Fe₂IrZn in P4/mmm by DFT-r2SCAN → average Bader charge of Fe 0.44 e, average Bader charge of Ir -1.12 e, average Bader charge of Zn 0.24 e
GaCrGeO₆ in P4₂nm by r²SCAN+U → average Bader charge of Ga 2.05 e, average Bader charge of Cr 2.23 e, average Bader charge of Ge 2.57 e, average Bader charge of O -1.14 e
LaNbAsO in P4/nmm by DFT-r2SCAN → average Bader charge of La 2.00 e, average Bader charge of Nb 0.76 e, average Bader charge of As -1.41 e, average Bader charge of O -1.34 e
C₁₈H₁₁IN₂O in P1̄ by r²SCAN+rVV10 → average Bader charge of C 0.15 e, average Bader charge of H 0.08 e, average Bader charge of O -1.19 e, average Bader charge of N -1.28 e, average Bader charge of I 0.14 e